DFT results

HfPd₂Cu (I4/mmm, No. 139)
functional: GGA-PBEsol
second-order elastic constant C13: 149.3 GPa
second-order elastic constant C33: 277.9 GPa
second-order elastic constant C44: 89.06 GPa
isotropic Poisson ratio (VRH): 0.328
v_L (polycrystal): 4.751 km s⁻¹
isotropic aggregate V_S: 2.403 km s⁻¹

Zn2SiO4 (I-42d), Ru substituting for Zn, 1 in 16
functional: r2SCAN meta-GGA
remark: doubtful: two programs disagree under PBEsol
largest on-site spin moment: 1.369 Bohr magnetons

Zn3Se2Te (F222)
functional: DD-r2SCANH
calculated bandgap energy: 2.32 eV

Ca₄Ag₄BiSb₃ (Pm, No. 6)
functional: r2SCAN meta-GGA
Sb–neighbour distance averaged over the 9 closest atoms: 3.088 Å
Bi–neighbour distance averaged over the 9 closest atoms: 3.134 Å